Task: estimate the RPBE//r2SCAN+rVV10 result for the etch step (*Si)2(*SiH)Si(OH) + HF(g) → (*Si)(*SiH)SiF(OH) + *SiH (HF breaking the Si-Si back bond) on Si(100)-(2×1), with one H on each dimer atom (1.18 nm² cell) (remark: r2SCAN+rVV10 missed its lab check on barriers; a lower path may exist).
Answer: intrinsic activation barrier (referenced to the adsorbed reactants) 1.78 eV, ΔETS vs. isolated reactants 1.59 eV and reverse barrier height 1.86 eV

Q: What does r2SCAN+rVV10 give for the etch step (*O)3SiBr + HF(g) + H2O(g) → (*O)2SiBrF + *OH + H2O(g) (HF breaking the Si-O back bond, with H2O as the proton's relay) on α-cristobalite SiO2(101) with 4.9 single silanols per nm² (1.63 nm² cell) (remark: this method missed its lab check on barriers)?
A: The intrinsic activation barrier (referenced to the adsorbed reactants) is 1.44 eV, the ΔETS vs. isolated reactants is 0.04 eV and the reverse barrier from an intermediate is 0.36 eV.